Calculated properties

DFT-PBEsol gives a neutral vacant carbon site in CrTiC (space group R3m, #160) (36-atom supercell) an electronic density of states near the Fermi level (within about 0.4 eV) of 0.840 states/eV per atom.